Crystal; Space group; Case; Method; Remark; Result
HgMg₂Te₃; Cc, No. 9; interstitial phosphorus atom (Pᵢ); r2SCAN+rVV10, against HSE06's band edges; -; "defect's acceptor level, above the valence-band top 1.27 eV; defect's deepest level, from the nearer band edge 0.80 eV"
Zr3N4; Pnma; -; r²SCAN; -; "elongation of the equilibrium shape 1.016; flatness of the equilibrium shape 1.08; share of the equilibrium shape on its main form of face 26 %; mean surface energy of the equilibrium shape 1.76 J/m²; formation energy of a 5 nm particle -1.631 eV per atom; sphericity of the equilibrium shape 0.94"
Zn₂SrTe₃; Cc, No. 9; -; DD-RSH-CAM with spin-orbit coupling; -; calculated excess of the least direct gap over the band gap by DD-RSH-CAM 0.05 eV
Pd5GaAs; P4/mmm; (100) surface; r²SCAN; on (100), nearest to Pd; energy of H2S's fragments side by side in r2SCAN -0.68 eV
ZnNaPO₄; P2₁/c, No. 14; -; r2SCAN+rVV10; -; "density 3.25 g/cm³; energy above competing phases 8 meV/atom; cohesive energy 4.83 eV/atom"
Al₇SbC₃₂N₁₆H₃₂Br₂₄; C2, No. 5; -; r2SCAN+D4; -; net moment 0.0 μB per atom
Pt₄CsGe₄ (310) surface; I4/m, No. 87; -; r²SCAN; -; work function 3.6 eV
TaSb3O7; P21; -; r²SCAN; -; net moment 0.0 μB per atom